Calculated properties

4H-SiC(0001), with one H on each top Si atom, after adsorbing 1.0 O per nm², 0.98 nm² slab cell by r²SCAN+rVV10 (remark: on the hexagonally stacked one of this polytype's two terraces) → mean net atomic charge (Bader) before modification, surface Si that gains 1 added O neighbors 2.87 e, average Bader charge on surface Si atoms with 1 added O, after surface modification 3.03 e, mean d(Si–C) of intact back bonds, pre-modification, surface Si receiving 1 added O 1.879 Å, mean bond distance from surface Si carrying 1 added O to its back-bonded C neighbours, intact bonds, after modification 1.874 Å
one Sb interstitial in organosilicate glass (SiCOH) with one CH3 per Si, q = 0, mean over supercells by r²SCAN+rVV10 on r²SCAN geometries (remark: not checked against measurements; the glass is a bond-switching model; an electronic state is unsure) → barrier for 10 Å migration out of its deepest site 2.05 eV
otherwise H-terminated Si(111), reaction GeCl4(g) → GeCl3* + Cl* (dissociative adsorption) at two neighbouring top atoms (bare Si and bare Si), in-plane supercell area 1.15 nm² by transition-state theory on r²SCAN+rVV10 (remark: this method missed its lab check on barriers) → log10(rate/s⁻¹) per free site from the gas at 1 Torr, 400 °C 4.1, log10(rate/s⁻¹) per free site from the gas at 1 Torr, 600 °C 3.8, log10(rate/s⁻¹) per free site from the gas at 1 Torr, 800 °C 3.6, log10(rate/s⁻¹) per free site from the gas at 1 Torr, 1000 °C 3.6
a shorted capacitor of wurtzite Al0.67Sc0.33N (0001) on Ti-ended TiN(111) and under Ru(0001), 8 cation planes thick, ordered alloy with zigzag chains of the rarer cation, rock-salt TiN and hcp Ru strained to fit the film, abrupt single-domain model, polarized away from the top interface, planes counted from the interface that the polarization points away from by r²SCAN+rVV10 (remark: not checked against measurements; the bottom electrode is strained by up to 5.6%) → mean cation Bader charge q_Bader in cation plane 1 2.21 e, mean cation Bader charge q_Bader in cation plane 2 2.23 e, mean cation Bader charge q_Bader in cation plane 3 2.23 e, mean cation Bader charge q_Bader in cation plane 4 2.23 e, mean cation Bader charge q_Bader in cation plane 5 2.23 e, mean cation Bader charge q_Bader in cation plane 6 2.23 e
Si0.5Ge0.5(100)-(2×1), with one H on each dimer atom, etch step (*Ge)2(*SiH)GeH + Cl2(g) → (*Ge)(*SiH)GeHCl + *GeCl (Cl2 breaking the Ge-Ge back bond), 1.22 nm² cell by RPBE//r²SCAN+rVV10 (remark: not checked against measurements; one random arrangement of the alloy) → adsorption energy before reaction (negative if bound) 0.07 eV, reaction energy with the separated reactants as the zero of energy -1.04 eV
Al(111) under 1.5% of biaxial tension by r²SCAN+rVV10 → electron work function 4.07 eV
(Mg + Ta)-doped rutile TiO₂ (16-f.u. cell, Ti sites substituted with 1 Mg and 2 Ta), minimum-energy configuration among those examined, no residual stress, sp. gr. Cm, rutile parent-cell axes (a ≤ b) by r²SCAN+rVV10 (remark: not checked against measurements; the rutile cell can't hold a distortion that may lower it; functionals disagree on how polar it is; undoped rutile TiO2 comes out much too soft; includes local shifts around the defects) → mean polar displacement Δ_Ti along a 0.009 Å, mean Ti polar displacement ⟨u_b⟩ 0.009 Å, polar displacement parallel to c averaged over titanium sites 0.014 Å
ZrCp(NMe2)3 adsorbed on chlorinated monoclinic HfO2(-111), with 2.3 terminal Cl and 6.9 bridging Cl per nm², undissociated, 0.76 molecules/nm² by r²SCAN+rVV10 → E_def(surface) 0.01 eV, ΔE_def of the adsorbate 0.02 eV, interaction term of the adsorption energy, with adsorbate and surface in their deformed geometries -0.74 eV, E_ads,nl (nonlocal dispersion part of the adsorption energy) -0.59 eV
alpha-quartz SiO2 [P3221], S on O's site next to a vacancy of Si, charge +2 by DFT (r2SCAN) (remark: such values missed their lab check; an unsure alignment) → initial-state O 1s BE shift vs. pristine bulk (one atom, 2.1 Å from defect center) 3.45 eV, initial-state O 1s BE shift vs. pristine bulk (one atom, 2.3 Å from defect center) 3.34 eV, initial-state O 1s BE shift vs. pristine bulk (one atom, 2.6 Å from defect center) 1.77 eV, initial-state Si 2p BE shift vs. pristine bulk (one atom, 2.8 Å from defect center) 2.30 eV, initial-state chemical shift of the O 1s binding energy with respect to the defect-free host, averaged over 2 atoms located 2.9 Å from the center of the defect 1.85 eV, initial-state O 1s BE shift vs. pristine bulk (one atom, 3.0 Å from defect center) 3.29 eV
splitting of CHC(O)O* into co-products CO₂* and CH* on the (211) face of rhodium by rev-vdW-DF2 → length of the breaking C-C bond at the TS 1.78 Å, magnitude of the TS imaginary frequency with the slab atoms held fixed 503 cm^-1, net Bader charge of the adsorbate at the transition state -0.90 e, change in forward activation energy on including zero-point energy -0.08 eV
amorphous gallium zinc oxide with an atomic Ga:Zn ratio of 2:1, H atom (neighbours Zn at 1.71 Å (which has 3 O), Ga at 1.84 Å (3 O); nearest O at 2.47 and 2.51 Å) at an O vacancy holding one H (charge 0; as H on metal; the missing O was bonded to 2 Ga and 2 Zn; nearest metals Ga at 1.9 Å, Zn at 2.1 Å, Ga at 2.1 Å, Zn at 3.2 Å and Ga at 3.2 Å) by HSE06 on r²SCAN geometries (remark: not checked against measurements; a learned potential made the glass; this form is never the stable one in HSE06) → isotropic hyperfine coupling a_iso(¹H) 82 MHz, principal value of A(¹H) with the smallest magnitude 78.0 MHz, intermediate-magnitude principal value of the ¹H hyperfine tensor 79.0 MHz, ¹H hyperfine coupling tensor principal component (largest in magnitude) 91.0 MHz
Zr adatom on Zr(0001) by transition-state theory on r²SCAN+rVV10 with PBEsol's prefactor (remark: this method missed its lab check on barriers; the slab's magnetism may be an artefact; only a scale, as the barrier is under 3 kT) → surface-diffusion hop rate per path, lowest-barrier direction, 100 °C 1.2e+11 s⁻¹, surface-diffusion hop rate per path, lowest-barrier direction, 250 °C 2.5e+11 s⁻¹, surface-diffusion hop rate per path, lowest-barrier direction, 400 °C 3.6e+11 s⁻¹